Task: estimate the optB88-vdW//rev-vdW-DF2 result for SiH2Cl adsorbed on Si-terminated MnP-type RhSi(011) (axes b < a < c) precovered with 4.4 PF3 per nm² (1.58 nm² cell) (remark: the same calculation in rev-vdW-DF2 missed its lab check on clean surfaces).
Answer: formation energy relative to SiH4(g), HCl(g) and H2(g) -1.29 eV